{"formula": "gaseous SiCl(OH)", "case": "name: chloro(hydroxo)silicon", "xc": "binary-encounter-Bethe (BEB) theory on Hartree-Fock orbitals with an ωB97M-V threshold", "remark": "not checked against measurements", "peak total electron-impact ionization cross section [Å²]": 7.76, "electron energy at the peak of the ionization cross section [eV]": 72}
{"formula": "gaseous c-C2H4O", "case": "name: ethylene oxide", "xc": "binary-encounter-Bethe (BEB) theory on Hartree-Fock orbitals with an ωB97M-V threshold", "peak total electron-impact ionization cross section [Å²]": 6.61}
{"formula": "gaseous SnCl4(NMe3)", "case": "name: tetrachloro(trimethylamine)tin", "xc": "binary-encounter-Bethe (BEB) theory on Hartree-Fock orbitals with an ωB97M-V threshold", "remark": "not checked against measurements", "peak total electron-impact ionization cross section [Å²]": 25.2, "electron energy at the peak of the ionization cross section [eV]": 72}
{"formula": "gaseous ZnEtF", "case": "name: ethylfluorozinc", "xc": "binary-encounter-Bethe (BEB) theory on Hartree-Fock orbitals with an ωB97M-V threshold", "remark": "not checked against measurements", "peak total electron-impact ionization cross section [Å²]": 8.86, "electron energy at the peak of the ionization cross section [eV]": 89}
{"formula": "gaseous GaH(NEtMe)", "case": "name: (ethylmethylamido)hydridogallium", "xc": "binary-encounter-Bethe (BEB) theory on Hartree-Fock orbitals with an ωB97M-V threshold", "remark": "not checked against measurements", "peak total electron-impact ionization cross section [Å²]": 13.8, "electron energy at the peak of the ionization cross section [eV]": 74}
{"formula": "gaseous InMe2(vinyl)", "case": "name: dimethyl(vinyl)indium", "xc": "binary-encounter-Bethe (BEB) theory on Hartree-Fock orbitals with an ωB97M-V threshold", "remark": "not checked against measurements", "peak total electron-impact ionization cross section [Å²]": 15.2, "electron energy at the peak of the ionization cross section [eV]": 73}
{"formula": "gaseous Rh(Me-amd)", "case": "name: (N,N'-dimethylacetamidinato)rhodium", "xc": "binary-encounter-Bethe (BEB) theory on Hartree-Fock orbitals with an ωB97M-V threshold", "remark": "not checked against measurements; Hartree-Fock's electronic state may differ from DFT's; a ground state's spin is unsure", "peak total electron-impact ionization cross section [Å²]": 21.1, "electron energy at the peak of the ionization cross section [eV]": 76}
{"formula": "gaseous Mg(NH2)2", "case": "name: diamidomagnesium", "xc": "binary-encounter-Bethe (BEB) theory on Hartree-Fock orbitals with an ωB97M-V threshold", "remark": "not checked against measurements", "peak total electron-impact ionization cross section [Å²]": 8.54, "electron energy at the peak of the ionization cross section [eV]": 68}
{"formula": "gaseous AsMe2(NHMe)", "case": "name: dimethyl(methylamino)arsine", "xc": "binary-encounter-Bethe (BEB) theory on Hartree-Fock orbitals with an ωB97M-V threshold", "remark": "not checked against measurements", "peak total electron-impact ionization cross section [Å²]": 15.0, "electron energy at the peak of the ionization cross section [eV]": 70}
{"formula": "gaseous HfCp2(OH)2", "case": "name: bis(cyclopentadienyl)dihydroxohafnium", "xc": "binary-encounter-Bethe (BEB) theory on Hartree-Fock orbitals with an ωB97M-V threshold", "remark": "not checked against measurements; Hartree-Fock's electronic state may differ from DFT's", "peak total electron-impact ionization cross section [Å²]": 28.3, "electron energy at the peak of the ionization cross section [eV]": 78}
{"formula": "gaseous ZrMeCl2", "case": "name: dichloro(methyl)zirconium", "xc": "binary-encounter-Bethe (BEB) theory on Hartree-Fock orbitals with an ωB97M-V threshold", "remark": "not checked against measurements; Hartree-Fock's electronic state may differ from DFT's", "peak total electron-impact ionization cross section [Å²]": 13.6, "electron energy at the peak of the ionization cross section [eV]": 70}
{"formula": "gaseous TeEtCl", "case": "name: chloro(ethyl)tellurium", "xc": "binary-encounter-Bethe (BEB) theory on Hartree-Fock orbitals with an ωB97M-V threshold", "remark": "not checked against measurements", "peak total electron-impact ionization cross section [Å²]": 13.7, "electron energy at the peak of the ionization cross section [eV]": 64}
{"formula": "gaseous Hf(NH2)2(NMe2)2", "case": "name: diamidobis(dimethylamido)hafnium", "xc": "binary-encounter-Bethe (BEB) theory on Hartree-Fock orbitals with an ωB97M-V threshold", "remark": "not checked against measurements; Hartree-Fock's electronic state may differ from DFT's", "peak total electron-impact ionization cross section [Å²]": 25.0, "electron energy at the peak of the ionization cross section [eV]": 76}
{"formula": "gaseous GeCl2(thf)", "case": "name: dichloro(tetrahydrofuran)germanium", "xc": "binary-encounter-Bethe (BEB) theory on Hartree-Fock orbitals with an ωB97M-V threshold", "remark": "not checked against measurements", "peak total electron-impact ionization cross section [Å²]": 20.4, "electron energy at the peak of the ionization cross section [eV]": 73}
{"formula": "gaseous LaCl3(AsH3)", "case": "name: (arsine)trichlorolanthanum", "xc": "binary-encounter-Bethe (BEB) theory on Hartree-Fock orbitals with an ωB97M-V threshold", "remark": "not checked against measurements; Hartree-Fock's electronic state may differ from DFT's", "peak total electron-impact ionization cross section [Å²]": 19.1, "electron energy at the peak of the ionization cross section [eV]": 67}
{"formula": "gaseous IrI", "case": "name: iridium monoiodide", "xc": "binary-encounter-Bethe (BEB) theory on Hartree-Fock orbitals with an ωB97M-V threshold", "remark": "not checked against measurements; Hartree-Fock's electronic state may differ from DFT's", "peak total electron-impact ionization cross section [Å²]": 11.7, "electron energy at the peak of the ionization cross section [eV]": 60}